DFT results

According to HSE, the (11-20) face of trigonal ZrCo2P2 (P-3m1, trigonal) (5.4-Å-thick slab) has a density of states within about 0.2 eV of the Fermi level of 0.533 states/eV per atom.

At the GGA-PBEsol level, the (110) surface of La2AlSi (P21/m) (10.0 Å film) shows a density of states within about 0.2 eV of the Fermi level of 0.744 states/eV per atom.

At the mBEEF level, the (10-11) face of hexagonal HfFe6Sn6 (P6/mmm, hexagonal) (8.1-Å-thick slab) (remark: not the ground state) shows a density of states within about 0.2 eV of the Fermi level of 0.619 states/eV per atom, a spin polarisation near the Fermi level of -20.35 % and a largest spin moment on one atom of 2.730 μB.

According to r²SCAN, the (101) face of tetragonal ScCr2Ga4 (I4/mmm, tetragonal) (3.9-Å-thick slab) (remark: doubtful: the cell's symmetry or starting geometry may have kept it from a lower structure) has a density of states within about 0.2 eV of the Fermi level of 0.451 states/eV per atom, a spin polarisation near the Fermi level of -4.03 % and a largest spin moment on one atom of 0.450 μB.